First-principles data

crystal, space group, system, theory, remark, maximum zone-center phonon frequency (no LO-TO splitting) [cm⁻¹]
rhombohedral intermetallic RuNi₂Ag, R-3m, -, HSE06, without LO-TO splitting, 247
orthorhombic cesium copper selenide (CsCuSe), Cmcm, uniaxial strain ε = -2.4% along [100], optPBE-vdW, without LO-TO splitting, 309
tetragonal titanium niobium vanadium silicide (Ti₄NbV₃Si₄), I-42m, -, PBEsol, without LO-TO splitting, 412
orthorhombic Hg₃BeSe₂Te₂, Pmm2, -, r2SCAN, without LO-TO splitting, 446
WMo2S5Se, P3m1, -, r2SCAN+D3(BJ), without LO-TO splitting, 471
trigonal bismuth gallium aluminum arsenide (BiGa₂Al₃As₆), P3m1, -, GFN1-xTB (tight binding), without LO-TO splitting, 336
tetragonal strontium calcium bismuth sulfide (Sr₂Ca₂Bi₂S), I4/mmm, "uniaxial [001] strain of -4.5%, laterally clamped", r2SCAN, without LO-TO splitting, 392
orthorhombic niobium boride (Nb₃B₄), Immm, -, MACE-MPA-0 (machine-learned potential), without LO-TO splitting, 734
monoclinic MoTlOCl₄, C2, "(100) biaxial strain, ε = -1.5%", rVV10, without LO-TO splitting, 815
tetragonal intermetallic TaNbZn, P4/nmm, -, PET-MAD-S 1.6 (machine-learned potential), without LO-TO splitting, 203
orthorhombic YSI, Pmmn, -, optB88-vdW, without LO-TO splitting, 307
rhombohedral potassium lutetium telluride (KLuTe₂), R-3m, -, PBEsol, without LO-TO splitting, 147
monoclinic sodium lithium zirconium selenide (NaLiZrSe₃), C2/m, "+1.6% equibiaxial strain in (001), other strain components zero", PBEsol, without LO-TO splitting, 269
orthorhombic Al₂B₃As₃Sb₂, Imm2, -, PBEsol, without LO-TO splitting, 593
Zr6WPt, I4/mmm, on the lattice of Nb6WPt, PBEsol, without LO-TO splitting, 243
A15 Ta₃Au, -, -, MACE-MPA-0 (machine-learned potential), without LO-TO splitting, 88
cubic hafnium zirconium nitride (Hf₃ZrN), Pm-3m, -, PBEsol, without LO-TO splitting, 494
Pd4Au, Immm, +1.5% biaxial strain in the (010) plane, r2SCAN, without LO-TO splitting, 199
PbSi4C, Imm2, -2.4% uniaxial strain along [010], PBEsol, without LO-TO splitting, 640
trigonal TaSnS₃Te, P3m1, -, rev-vdW-DF2, without LO-TO splitting, 375
monoclinic intermetallic TaAu₅, C2/m, at 12 GPa, PET-OMAD-S (machine-learned potential), without LO-TO splitting, 183
CuSiO3, Pmma, +0.5% biaxial strain in the (001) plane, HSE06+D3(BJ), not the ground state; without LO-TO splitting, 1120
tetragonal ordered Sn₀.₅Ge₀.₅S₂, I-4, "(100) biaxial strain, ε = +3%", PBEsol, without LO-TO splitting, 380
Pt2B, P63/mmc, +0.75% biaxial strain in the (0001) plane, r2SCAN, without LO-TO splitting, 497
tetragonal Mg₂PbSiSb₄, I-4, "(001) biaxial strain, ε = -0.8%", r2SCAN, without LO-TO splitting, 328
orthorhombic molybdenum aluminum boride (MoAlB₄), Immm, -, HSE06, without LO-TO splitting, 1054
V3Te2, I4/mmm, -, LDA, without LO-TO splitting, 341
B20 RuGe, P213, -, SevenNet-0 (machine-learned potential), without LO-TO splitting, 222
Ca3N2, P-3m1, -2.4% biaxial strain in the (10-10) plane, SOGGA, without LO-TO splitting, 420
monoclinic Cd₃Zn₂STe₄, Cm, "-3.6% equibiaxial strain in (010), other strain components zero", PBEsol, without LO-TO splitting, 320
trigonal cobalt zinc germanide (Co₂ZnGe₂), P-3m1, -, PBEsol, without LO-TO splitting, 299
tetragonal cesium magnesium antimonide (CsMg₄Sb₃), P4/mmm, -, MACE-MPA-0 (machine-learned potential), without LO-TO splitting, 247